Calculated properties

Task: estimate the DFT (r2SCAN) result for the niobium nickel germanide NbNiGe (I4/mmm).
Answer: formation energy -0.5 eV/atom

Q: What does DFT (PBEsol) give for the barium phosphide Ba₂P (Fm3̄m)?
A: The formation energy is -0.9 eV/atom.

Task: estimate the DFT (LDA) result for the Zr-Li-Ag compound ZrLiAg (P4/nmm).
Answer: volume 17 Å³/atom

Task: estimate the CHGNet 0.3.0 (machine-learned potential) result for CsNdS2 (P63/mmc) (+3% biaxial strain in the (0001) plane).
Answer: energy relative to the unstrained cell 7.628 meV/atom and mean in-plane stress, positive in tension 1.373 GPa